DFT results

r²SCAN (VASP) run on GaP (F-43m, #216), copper interstitial at an intrinsic-type stacking fault with (111) fault plane, in the q = +1 charge state finished: Bader charge of Cu at the lowest-energy site in the fault = 0.2 e, distance from Cu to its nearest P neighbour at the most energetically favourable site in the fault = 2.287 Å, copper Bader net charge away from the fault (bulk-like site) = 0.3 e, distance from Cu to its nearest P neighbor in the bulk-like region far from the fault = 2.391 Å
PBEsol ΔSCF on r²SCAN+rVV10 geometries run on gaseous tris(methylcyclopentadienyl)yttrium (Y(MeCp)3), Y atom (bonded to 15 C), isolated molecule (remark: its lab check passed, but lacked some of these elements; less sure for a transition metal in a compound) finished: core-level Y 3d5/2 binding-energy shift (relative to Y bonded to 15 C in gaseous YCp3) = -0.31 eV
ωB97M-V//ωB97X-D3(BJ) run on gas-phase dissociation AlH2(iBu)⁺ → AlH2⁺ + iBu (remark: not checked against measurements) finished: fragmentation energy at 0 K = 1.72 eV
LAK on r²SCAN geometries run on low-density amorphous structure of InGaZnO4 at 5.53 grams per cubic centimetre, In atom (with a share of the trapped electrons; neighbours O at 2.05, 2.14 and 2.18 Å; nearest metal In at 2.93 Å; 2.65 Å from the defect) at an O vacancy holding one H (charge -1; as H on metal; the missing O was bonded to 3 In and 1 Ga; nearest metals Ga at 2.0 Å, In at 2.2 Å, In at 2.3 Å, In at 2.7 Å and In at 3.0 Å) (remark: such values missed their lab check, which had only other elements; a learned potential made the glass; metals trap two of the electrons, and in HSE06 such forms are almost never as stable as charge +1) finished: ¹¹⁵In NMR quadrupolar coupling parameter C_Q = 188 MHz, quadrupole asymmetry parameter η = 0.71
r²SCAN+rVV10 run on wurtzite AlN with Ga on 12.5% of the cation sites and Lu on 12.5% of the cation sites, stress-free, one quasi-random Al36Ga6Lu6N48 cell (remark: not checked against measurements) finished: a-axis lattice parameter = 3.187 Å, c-axis lattice constant = 5.069 Å
rev-vdW-DF2 run on CH3C(O)CHC(CH2)O ligand transfer from adsorbed Ru(CH3C(O)CHC(CH2)O)(acac) to the Ru(0001) surface leaving adsorbed Ru(acac), acac: acetylacetonate (remark: this method puts whole depositions too far uphill) finished: reaction energy with each species adsorbed separately = 0.34 eV
PBEsol run on Mo (Im-3m, #229), O_i at the ⟨100⟩ edge dislocation, dislocation with b = ⟨100⟩ lying along ⟨011⟩ in the (011) slip plane, defect–image distance 8.9 Å along the line finished: nearest-neighbor distance of O in the bulk = 1.93 Å, Löwdin partial charge of O in bulk material = -0.56 e
r²SCAN+rVV10 run on ilmenite NdGaO3, space group R-3, zero stress (remark: not checked against measurements; the ilmenite-type cell's phonons weren't tested) finished: lattice constant along the shortest axis = 5.429 Å, intermediate lattice parameter = 5.429 Å, lattice constant along the longest crystallographic axis = 14.902 Å, V_cell/Z = 63.41 Å³, largest deviation of an atom from its ideal position = 0.15 Å
optB88-vdW//rev-vdW-DF2 run on CH3C(C)CH2* dissociation to CH3C(C)CH* + H* on the (110) face of the γ phase of TiAl, Al-terminated (remark: the same calculation in rev-vdW-DF2 missed its lab check) finished: activation energy from the adsorbed reactant = 0.70 eV
LAK on r²SCAN geometries run on amorphous In-Ga oxide (In:Ga = 1:2), O atom (neighbours Ga at 1.85 Å (which has 3 O), Ga at 1.87 Å (4 O), Ga at 2.06 Å (6 O); 2.7 Å from the defect) at an O vacancy (charge +1; the missing O was bonded to 1 In and 2 Ga; nearest metals Ga at 1.5 Å, Ga at 1.9 Å, In at 2.4 Å, Ga at 3.5 Å and Ga at 3.5 Å) (remark: not checked against measurements; a learned potential made the glass; this form is never the stable one in HSE06) finished: ¹⁷O isotropic hfcc = -31.0 MHz, principal value of A(¹⁷O) with the smallest magnitude = -18.0 MHz, principal ¹⁷O hyperfine coupling constant of intermediate magnitude = -18.5 MHz, ¹⁷O hyperfine coupling A_zz (largest-magnitude principal value) = -56.5 MHz
r2SCAN run on the fcc Cu(111) / 12 C atoms per nm² / fcc Cu(111) junction, listed from the bottom up, close-packed rows parallel, the two leads twinned (remark: an idealized interface; a lower structure may exist) finished: average net charge of the interlayer's carbon atoms from Bader partitioning = -0.43 e, nearest-neighbour C–Cu spacing (minimum) = 1.90 Å
optB88-vdW//rev-vdW-DF2 run on reaction SiH2I2(a) → SiHI2(a) + H(a) on PtSi(011), Si termination, b < a < c axis convention (remark: the same calculation in rev-vdW-DF2 missed its lab check; the barrier may be too low, as DFT didn't follow the whole path) finished: activation energy from the adsorbed reactant = 0.46 eV, apparent activation energy relative to the gas-phase reactant = -0.21 eV
r²SCAN+rVV10 run on Zn-V co-doped wurtzite AlN with 16.7% Zn and 8.33% V on the cation sites, fully relaxed, single Al36Zn8V4N48 SQS (remark: this method missed its lab check; the gap is narrow, which makes responses unsure) finished: piezoelectric coupling coefficient k_t^2 = 5.2 %
transition-state theory on rev-vdW-DF2//r²SCAN+rVV10 run on AlN(0001) with 3/4 ML NH2 and 1/4 ML NH3 on the top-layer Al atoms, (ethylcyclopentadienyl)(pyrrolyl)ruthenium adsorbed, supercell area 1.00 nm², p_gas = 10 Pa (remark: not checked against measurements; the polar slab has an unscreened field) finished: log10(equilibrium coverage) of the molecularly adsorbed species at 250 °C, as a fraction of sites and with reactions neglected = -7.8
LC-ωPBE-D3(BJ)/SMD//B3LYP-D4 with no outer waters run on [In(H2O)6]³⁺(aq) + NH3(aq) ⇌ [In(NH3)(H2O)5]³⁺(aq) + H2O (remark: the same calculation in ωB97M-V/SMD missed its lab check; the method's mean absolute error on like measurements is 8.8 log units) finished: log₁₀ K_bind (25 °C) = 9.6
r2SCAN run on Li atom dissolved interstitially in amorphous InGaZnO4, charge q = +1, average of all cells (remark: a learned potential made the glass) finished: Bader charge of Li at the migration saddle point = 0.89 e, net spin moment at the transition state of migration = 0 μ_B, Li nearest-neighbor distance at the top of the migration barrier = 1.82 Å, transition-state strain energy of the glass matrix for migration = 1.84 eV
ωB97M-V//ωB97X-D3(BJ) run on ion-pair production in the gas phase (e + LaOF → LaF⁺ + O⁻ + e) (remark: not checked against measurements) finished: thermodynamic threshold (T = 0 K) = 11.30 eV
PBE0-D3(BJ)//ωB97X-D3(BJ) run on gaseous PtS2⁺, quartet, rearranged, cation of: platinum disulfide (remark: the doublet is spin-contaminated, so the true gap may differ much; a ground state's spin is unsure) finished: electronic spin-state splitting E_doublet − E_quartet = 0.07 eV
HSE06 run on sinoite (Si2ON2), barium at the silicon position (remark: this charge state isn't settled) finished: nearest-neighbour Ba–O distance, charge state 0 = 2.26 Å, Ba dopant offset from the lattice site at q = 0 = 2.39 Å, nearest-neighbour Ba–O distance, charge state -1 = 2.30 Å, Ba dopant offset from the lattice site at q = -1 = 2.19 Å, nearest-neighbour Ba–O distance, charge state -2 = 2.31 Å, Ba dopant offset from the lattice site at q = -2 = 1.46 Å
HSE06-D3(BJ)//r²SCAN+rVV10 run on Ge-terminated Si(001)-(2×1), clean apart from the reaction site, with Ge as the top atomic layer, reaction SiHCl2* → SiHCl* + Cl* (decomposition of an adsorbed fragment; the group's Cl moves to a surface Ge atom that is three or more bonds from its site, and its Si atom bonds to a surface Ge atom that is two bonds from its site) at the two atoms of one dimer (Ge-SiHCl2 and Ge-H), surface cell area 2.36 nm² (remark: not checked against measurements) finished: reaction energy for forming the product at the most favourable site found = -0.13 eV
HSE06-D3(BJ)//r²SCAN+rVV10 run on amorphous Si3N4 film surface with NH2 and NH site densities of 4.3 and 4.3 nm⁻², respectively, reaction N-H* + MoO2Br2 → N-MoO2Br* + HBr at a full inhibitor layer of acetylacetone (enol) (bound by Hacac + NH2* → C5H7O2* + NH3; 3.4 per nm²), less one molecule per cell,, 1.16 nm² surface unit cell (remark: not checked against measurements; its edge-sharing tetrahedra may be unusually reactive; one patch of a glass that a learned potential made; the slab has a lower form) finished: reaction energy including product desorption, relative to the separated reactants = 0.40 eV
ωB97M-V//r²SCAN+rVV10 run on HfCl4 on the fully Ge–Cl terminated Ge(111) surface, non-dissociative adsorption, θ = 0.80 nm⁻² (remark: not checked against measurements) finished: adsorption energy E_ads (negative = exothermic) = -0.37 eV
rev-vdW-DF2 run on S in place of one Si atom 0.5 Å below the Si-terminated tetragonal MoSi2(112) surface (remark: this method missed its lab check on pure metals; metastable, as a structure with a displaced host atom lies lower) finished: E_sub (S from H2S(g) − H2(g), Si to Si(s)) = -0.58 eV, energy of the impurity at this site relative to the same kind of site 4.4 Å deep (negative means more stable here) = -1.29 eV
rev-vdW-DF2 run on F adatom on Rh(111) already carrying 9.9 AlF species/nm², 1.01 nm² surface supercell (remark: the layer rearranges into a higher form than its reference, and a lower one may exist) finished: total net Bader charge summed over the adsorbate atoms = -0.66 e, change in work function due to adsorption = 0.25 eV, highest harmonic wavenumber of the adsorbate = 393 cm-1